First-principles data

## bare Rh(111) slab, surface Rh atom (bonded to 9 Rh, and to Cl of the adsorbate; 0.1 Å above the adsorbate-free surface's top heavy atom) beside intact adsorbed SiMe3Cl, 1.01 nm⁻² coverage
r2SCAN on r2SCAN+rVV10 geometries results
remark: at best metastable, as a reacted form is lower
Bader charge of Rh (ground state): 0.04 e
Bader charge of Rh (with the core hole, counting its charge): -0.07 e